Calculated properties

r2SCAN+rVV10 gives C17H15N2O3P (space group #2) an E_hull of 277 meV atom⁻¹, an atomization energy per atom of 5.10 eV atom⁻¹ and a theoretical density of 1.50 g/cc.